{"formula": "Si0.5Ge0.5(100) bearing OH at the Si end and H at the Ge end of each dimer, zigzagging along the dimer row", "case": "band of the Ge-H stretch of GeH bonded to three Si (one mode per cell) at the reacting site before the step O-H* + HfCl4 → O-HfCl3* + HCl, supercell cross-section 1.2 nm²", "xc": "rev-vdW-DF2", "remark": "not checked against measurements; one random arrangement of the alloy", "out-of-plane IR intensity per cell [km/mol]": 29}